Calculated properties

amorphous Ga-Zn-O with Ga:Zn = 5:1, Ga atom (bonded to 4 O; 3.85 Å from the defect) at interstitial H (charge -1; as H on metal; nearest metals Ga at 1.6 Å, Ga at 1.6 Å, Ga at 2.9 Å, Ga at 3.0 Å and Ga at 3.3 Å); r²SCAN (remark: not checked against measurements; a learned potential made the glass; usually not the lowest form at this charge; without the cell's charged background, about 0.2 eV higher per unit of positive charge; with the core hole its sign may differ); ΔEB(Ga 1s, initial state) with respect to the pristine-film Ga average: 0.09 eV; initial-state ΔBE(Ga 1s) vs. the same atom without the defect: -0.10 eV
amorphous Ga2O3, Ga atom (bonded to 4 O; 3.95 Å from the defect) at interstitial H (charge -1; as H on metal; nearest metals Ga at 1.7 Å, Ga at 1.8 Å, Ga at 2.6 Å, Ga at 2.9 Å and Ga at 3.2 Å); r²SCAN (remark: not checked against measurements; a learned potential made the glass; usually not the lowest form at this charge; without the cell's charged background, about 0.2 eV higher per unit of positive charge; with the core hole its sign may differ); ΔEB(Ga 1s, initial state) with respect to the pristine-film Ga average: 0.09 eV; initial-state ΔBE(Ga 1s) vs. the same atom without the defect: -0.43 eV
amorphous In-Ga-Zn oxide (In:Ga:Zn = 1:4:1), Ga atom (bonded to 5 O; 2.46 Å from the defect) at an O vacancy (charge +2; the missing O was bonded to 1 In, 2 Ga and 1 Zn; nearest metals In at 2.4 Å, Ga at 2.5 Å, Zn at 2.7 Å, Ga at 2.8 Å and Zn at 3.2 Å); r²SCAN (remark: not checked against measurements; a learned potential made the glass; includes a lasting rearrangement of the glass; without the cell's charged background, about 0.2 eV higher per unit of positive charge; with the core hole its sign may differ); ΔEB(Ga 1s, initial state) with respect to the pristine-film Ga average: 0.01 eV; initial-state ΔBE(Ga 1s) vs. the same atom without the defect: -0.17 eV
amorphous In-Ga-O with In:Ga = 1:5, Ga atom (with a share of the trapped electrons; neighbours O at 1.86, 1.88 and 1.91 Å; nearest metal Ga at 2.38 Å; 1.92 Å from the defect) at an O vacancy holding one H (charge -1; as H on metal; the missing O was bonded to 3 Ga; nearest metals Ga at 1.4 Å, Ga at 1.9 Å, Ga at 2.0 Å, Ga at 3.2 Å and Ga at 3.5 Å); r²SCAN (remark: not checked against measurements; a learned potential made the glass; metals trap two of the electrons, and in HSE06 such forms are almost never as stable as charge +1; without the cell's charged background, about 0.2 eV higher per unit of positive charge; with the core hole its sign may differ); ΔEB(Ga 1s, initial state) with respect to the pristine-film Ga average: -0.45 eV; initial-state ΔBE(Ga 1s) vs. the same atom without the defect: -0.49 eV
amorphous Ga-Zn-O with Ga:Zn = 2:1, Ga atom (bonded to 4 O; 3.12 Å from the defect) at an O vacancy holding one H (charge +1; as H on metal; the missing O was bonded to 2 Ga and 1 Zn; nearest metals Ga at 1.6 Å, Zn at 2.4 Å, Ga at 2.4 Å, Ga at 3.1 Å and Ga at 3.1 Å); r²SCAN (remark: not checked against measurements; a learned potential made the glass; without the cell's charged background, about 0.2 eV higher per unit of positive charge; with the core hole its sign may differ); ΔEB(Ga 1s, initial state) with respect to the pristine-film Ga average: 0.30 eV; initial-state ΔBE(Ga 1s) vs. the same atom without the defect: 0.04 eV